crystal & symmetry & functional & remark & mixing energy relative to LaSe and YSe in the Fm-3m structure [meV atom⁻¹] \\
\hline
LaY₂Se₃ & Immm, #71 & AM05 & doubtful: it includes the strain energy of another functional's geometry & 10.85 \\